Simulation summary

Task: estimate the HSE06 result for C on O's site next to Mg on Hf's site in monoclinic HfO2 [P21/c] (charge +1, spin 1/2, on the O site with 3 Hf at a mean 2.08 Å, about C1 symmetry, nucleus: O with 3 Hf at 2.08 to 2.23 Å and 1 Mg at 2.10 Å, 3.12 Å from the atom with the most spin).
Answer: ¹⁷O isotropic hyperfine coupling constant -13.7 MHz, A_dip(¹⁷O) (A∥ = A_iso + 2A_dip) -3.29 MHz, electric quadrupole interaction constant eQV_zz/h of O-17 1.47 MHz, nuclear quadrupole coupling asymmetry η 0.06, Voronoi atomic spin population ρ 0.024 electrons and l = 0 projected spin population in the atom's PAW sphere 0.002 electrons

Q: What does DD-PBE0 on HSE06 geometries give for a pair made of substitutional Si on the Al site and substitutional Zn on the Al site in α-alumina (charge -1, spin 1/2, about C1 symmetry, nucleus: O with 1 Si at 1.74 Å and 3 Al at 1.88 to 2.09 Å, 1.74 Å from the atom with the most spin) (remark: this charge is never the stable one)?
A: The ¹⁷O isotropic hyperfine coupling constant is -97.4 MHz, the A_dip(¹⁷O) (A∥ = A_iso + 2A_dip) is -7.80 MHz and the Voronoi atomic spin population ρ is 0.052 electrons.

Q: What does HSE06 give for a pair made of substitutional Hf on the Ga site and a Ga vacancy in beta-gallium oxide [#12] (charge -1, spin 1/2, on the Ga site with 4 O at a mean 1.84 Å and the Ga site with 4 O at a mean 1.84 Å, about Cs symmetry, nucleus: O with 2 Ga at 1.98 to 1.99 Å, with the most spin) (remark: this charge is never the stable one)?
A: The ¹⁷O isotropic hyperfine coupling constant is -45.8 MHz, the A_dip(¹⁷O) (A∥ = A_iso + 2A_dip) is -135 MHz, the electric quadrupole interaction constant eQV_zz/h of O-17 is -14.7 MHz, the nuclear quadrupole coupling asymmetry η is 0.30, the Voronoi atomic spin population ρ is 0.934 electrons and the l = 0 projected spin population in the atom's PAW sphere is 0.013 electrons.

Task: estimate the r2SCAN on HSE06 geometries result for a pair made of substitutional Si on the La site and an O vacancy in hexagonal lanthanum oxide (charge +2, spin 1/2, on the O site with 6 La at a mean 2.73 Å, about Cs symmetry, nucleus: O with 4 La at 2.35 to 2.45 Å, 2.35 Å from the atom with the most spin) (remark: in a test radical the isotropic part was over 25% off the all-electron value).
Answer: ¹⁷O isotropic hyperfine coupling constant -7.05 MHz and A_dip(¹⁷O) (A∥ = A_iso + 2A_dip) -0.94 MHz

Task: estimate the PBEsol on HSE06 geometries result for a pair made of substitutional Al on the Ge site and substitutional Si on the Ge site in argutite (germanium dioxide) (charge 0, spin 1/2, about Cs symmetry, nucleus: O with 1 Si at 1.94 Å, 1 Al at 2.01 Å and 1 Ge at 2.02 Å, with the most spin).
Answer: ¹⁷O isotropic hyperfine coupling constant -17.3 MHz, A_dip(¹⁷O) (A∥ = A_iso + 2A_dip) -57.0 MHz, electric quadrupole interaction constant eQV_zz/h of O-17 -1.40 MHz and Voronoi atomic spin population ρ 0.381 electrons

Q: What does PBEsol on HSE06 geometries give for substitutional Cd on the Zr site in monoclinic zirconia (charge -1, spin 1/2, about C1 symmetry, nucleus: O with 3 Zr at 2.08 to 2.17 Å and 1 O at 2.39 Å, 2.39 Å from the atom with the most spin) (remark: this charge is never the stable one)?
A: The ¹⁷O isotropic hyperfine coupling constant is -21.5 MHz, the A_dip(¹⁷O) (A∥ = A_iso + 2A_dip) is -34.1 MHz, the electric quadrupole interaction constant eQV_zz/h of O-17 is -3.17 MHz and the Voronoi atomic spin population ρ is 0.221 electrons.

Q: What does HSE06 give for a pair made of substitutional Hf on the Si site and substitutional Sn on the Si site in alpha-quartz silica (charge -1, spin 1/2, about C1 symmetry, nucleus: O with 1 Hf at 1.87 Å and 1 Sn at 1.99 Å, 1.99 Å from the atom with the most spin) (remark: a lower, rearranged state exists)?
A: The ¹⁷O isotropic hyperfine coupling constant is -12.6 MHz, the A_dip(¹⁷O) (A∥ = A_iso + 2A_dip) is -2.15 MHz, the electric quadrupole interaction constant eQV_zz/h of O-17 is -2.96 MHz, the nuclear quadrupole coupling asymmetry η is 0.07, the Voronoi atomic spin population ρ is 0.011 electrons and the l = 0 projected spin population in the atom's PAW sphere is 0.001 electrons.

Q: What does HSE06 give for an oxygen–yttrium divacancy in C-type yttrium oxide (charge -2, spin 1/2, on the Y site with 6 O at a mean 2.28 Å, about C1 symmetry, nucleus: O with 4 Y at 2.25 to 2.30 Å, 6.26 Å from the atom with the most spin)?
A: The ¹⁷O isotropic hyperfine coupling constant is -9.89 MHz, the A_dip(¹⁷O) (A∥ = A_iso + 2A_dip) is -1.61 MHz, the electric quadrupole interaction constant eQV_zz/h of O-17 is -0.80 MHz, the nuclear quadrupole coupling asymmetry η is 0.81, the Voronoi atomic spin population ρ is 0.011 electrons and the l = 0 projected spin population in the atom's PAW sphere is 0.001 electrons.

Task: estimate the DD-PBE0 on HSE06 geometries result for a pair made of substitutional Sc on the Hf site and an O vacancy in HfZrO4 (HZO) [#7] (polar orthorhombic phase, Hf and Zr in alternate (001) planes, charge +2, spin 1/2, on the O site with 2 Hf and 1 Zr at a mean 2.11 Å, about C1 symmetry, nucleus: O with 1 Hf at 2.06 Å, 1 Sc at 2.10 Å and 1 Zr at 2.20 Å, 2.72 Å from the atom with the most spin).
Answer: ¹⁷O isotropic hyperfine coupling constant -3.89 MHz, A_dip(¹⁷O) (A∥ = A_iso + 2A_dip) -4.72 MHz and Voronoi atomic spin population ρ 0.025 electrons

Q: What does r2SCAN on HSE06 geometries give for substitutional Li on the Mg site in rocksalt magnesium oxide (charge +1, spin 1, about Cs symmetry, nucleus: O with 5 Mg at 2.07 to 2.11 Å and 1 Li at 2.09 Å, 2.97 Å from the atom with the most spin) (remark: HSE06, which gave the structure, may spread the hole too far; in a test radical the isotropic part was over 25% off the all-electron value)?
A: The ¹⁷O isotropic hyperfine coupling constant is -4.82 MHz and the A_dip(¹⁷O) (A∥ = A_iso + 2A_dip) is -4.72 MHz.